gaseous Ge2H6, name: digermane | B2GP-PLYP-D3(BJ)//ωB97X-D3(BJ) (remark: not checked against measurements; the ion is at best metastable) | adiabatic electron affinity (EA_a): -0.36 eV | vertical photodetachment energy of the anion: 1.07 eV
the reaction Al(CH3)2Cl2* → Al(CH3)2Cl* + Cl* on Al-terminated Al3Ti(110) | r²SCAN+rVV10//rev-vdW-DF2 (remark: the same calculation in rev-vdW-DF2 missed its lab check; the saddle is mainly another motion than the bond's breaking) | E_TS − E_IS, with the adsorbed reactant as initial state: 0.51 eV
Si_Zn-H complex near the a-HfO2/a-InGaZn4O7 interface, a-InGaZn4O7 side of interface 1, d = 2.3 Å | HSE06 hybrid DFT (remark: one site in one model; not checked against measurements) | passivation reaction energy referenced to H2 molecules, with the Fermi level at mid-gap of amorphous InGaZn4O7 (negative = exothermic): -1.38 eV
dissociative electron ionisation of an isolated FeI2(CO)2 molecule giving neutral FeI(CO)2, I⁺ and 2 outgoing electrons | B2GP-PLYP-D3(BJ)//ωB97X-D3(BJ) (remark: not checked against measurements; includes a large, rough spin-orbit shift; a ground state's spin is unsure) | thermochemical reaction threshold ΔE(0 K): 12.24 eV
bare Ru(0001) slab, reaction Hf(NEtMe)4 → C12H31HfN4* + H* (by C-H scission; Hf(NEtMe)4 = tetrakis(ethylmethylamido)hafnium) at a full inhibitor layer of butylphosphonic acid (bound by BuPO3H2 → PC4H10O3* + ½ H2; 5.7 per nm²), surface cell area 1.57 nm², p = 10 Pa | transition-state theory on optB88-vdW//r²SCAN+rVV10 (remark: not checked against measurements; a structure isn't fully relaxed; a surface atom is drawn up, over an unknown barrier; from a constrained structure, not a true saddle; its electronic state is in doubt; the inhibitors move aside, over an unknown barrier; the reference layer relaxed to a lower form; with estimated vibrations) | decadic logarithm of the rate coefficient in s⁻¹ for reaction out of the adsorbed state at 250 °C: -72.9
boron nitride (BN) [F-43m, cubic], point defect Ta_B, defect charge +2, carrier-phonon scattering not included | r²SCAN + T-matrix and Boltzmann transport (remark: this method missed its lab check on dopants that give free carriers; the defect's scattering is probably a little low) | k_L (300 K, defect conc. 1e17 cm⁻³): 805 W/(m·K) | lattice thermal conductivity at 300 K for a defect concentration of 1 × 10¹⁸ cm⁻³: 770 W/(m·K) | phononic thermal conductivity at 300 K with 1 × 10¹⁹ defects per cubic centimetre: 596 W/(m·K) | κ_L at 300 K with 1 × 10²⁰ defects/cm³: 240 W/(m·K) | κ_L at 300 K with 1 × 10²¹ defects/cm³: 50.7 W/(m·K)
monoclinic HfO2 [P21/c], F on O's site, charge +1, on the O site with 3 Hf at 2.04 to 2.14 Å | r2SCAN meta-GGA (remark: such values missed their lab check) | O 1s binding energy shift relative to defect-free bulk in the initial-state approximation (single atom 3.3 Å from the defect centre): 0.22 eV | O 1s binding energy shift relative to defect-free bulk in the initial-state approximation (single atom 3.6 Å from the defect centre): 0.26 eV | initial-state ΔE_B(O 1s), defective minus perfect crystal, for a single atom 4.0 Å from the defect centre (lower signed value of 2 site types there): 0.31 eV | initial-state chemical shift of the oxygen 1s binding energy, referenced to the perfect lattice, for the atom with the higher value of 2 distinct kinds lying 4.0 Å from the centre of the defect: 0.37 eV | initial-state ΔE_B(O 1s), defective minus perfect crystal, for a single atom 4.2 Å from the defect centre (lower signed value of 2 site types there): 0.34 eV | initial-state chemical shift of the oxygen 1s binding energy, referenced to the perfect lattice, for the atom with the higher value of 2 distinct kinds lying 4.2 Å from the centre of the defect: 0.42 eV
anion dissociation (SOCl2⁻ → SOCl + Cl⁻, gas phase) | ωB97M-V//ωB97X-D3(BJ) (remark: not checked against measurements) | energy change on dissociation at 0 K: 1.02 eV